PET-OMat-S (machine-learned potential) gives NiRh₂W (Amm2) a heat of formation of -0.21 eV per atom. SevenNet-l3i5 (machine-learned potential) predicts that Pt₃Ni₃Mo₂ (R-3m) (1:1 superlattice) has a heat of formation of -0.07 eV per atom. WC gives Zr6CN2 (P-31m) (remark: doubtful: it includes the strain energy of another functional's geometry) a heat of formation of -1.11 eV per atom. TM predicts that RuPtBaGe₂ (I-4m2) (remark: doubtful: it includes the strain energy of another functional's geometry) has a heat of formation of -0.63 eV per atom. r2SCAN predicts that RuSiTe4 (P21/c) (1 + 1 superlattice) has a heat of formation of -0.03 eV per atom. r2SCAN gives Y₂La₂PTeSe₂ (Pm) (1:1 superlattice) a heat of formation of -1.99 eV per atom. r2SCAN gives RhRuMoW (P4mm) (1:1 superlattice) a heat of formation of -0.05 eV per atom. SCAN+rVV10 predicts that Ca₃Ba₃S₅ (C2/m) (2:2 superlattice) (remark: doubtful: it includes the strain energy of another functional's geometry) has a heat of formation of -2.17 eV per atom.